{"compound": "Cu₂SiS₃", "space_group": "Imm2, orthorhombic", "method": "r²SCAN+rVV10", "crystal density [g/cc]": 4.03, "ΔE vs. competing phases [meV atom⁻¹]": 14, "cohesive energy (E_coh) [eV per atom]": 4.26, "observed": "Cu2SiS3 (hexagonal (wurtzite), P63mc): density = 3.81 g/cm³ (experimental, not X-ray)"}
{"compound": "ThOsIrSi₂", "space_group": "P4/nmm, tetragonal", "method": "r²SCAN", "E_f [eV per atom]": -0.98}
{"compound": "Rb3AlAs2", "space_group": "Ibam", "method": "r²SCAN+rVV10", "magnetic moment per atom [μ_B/atom]": 0.00}
{"compound": "YCuSn(0001)", "space_group": "P6₃mc, hexagonal", "method": "r²SCAN", "E_surf [J m-2]": 1.50}
{"compound": "ZrTiCu", "space_group": "I4mm, tetragonal", "method": "r²SCAN", "magnetic moment per atom [μ_B/atom]": 0.00}
{"compound": "Sc₂O₃", "space_group": "R3̄c, rhombohedral", "method": "r²SCAN", "E_f [eV per atom]": -3.82, "observed": "Sc2O3 (Ia-3): formation enthalpy = -1910.6 kJ/mol"}
{"compound": "B₂H₆", "space_group": "C2/m, monoclinic", "method": "r²SCAN+D4", "computed bandgap [eV]": 5.29}
{"compound": "BaIrSbF", "space_group": "P4/mmm, tetragonal", "method": "r²SCAN, Reuss's bound at 300 K", "r2SCAN Reuss-averaged bulk modulus at 300 K [GPa]": 65}
{"compound": "Pb₂V₃O₉", "space_group": "P1, triclinic", "method": "r²SCAN+U", "computed bandgap [eV]": 1.52}
{"compound": "Cu5Zn2O8", "space_group": "Immm", "method": "r²SCAN", "largest site-resolved magnetic moment [μ_B]": 0.40, "spontaneous magnetization [T]": 0.06, "absolute spin polarisation at the Fermi level [%]": 23, "energy change from FM to the most stable non-FM ordering [meV per magnetic atom]": 0.0}
{"compound": "KY₂FeS₅", "space_group": "P3m1, trigonal", "method": "r²SCAN", "net magnetization after relaxing the spin orientations [T]": 0.00, "net magnetisation per magnetic atom with non-collinear spins allowed [μ_B]": 0.00}
{"compound": "TaRe₂B", "space_group": "Pnma, orthorhombic", "method": "GGA-PBE", "E_f [eV per atom]": -0.42}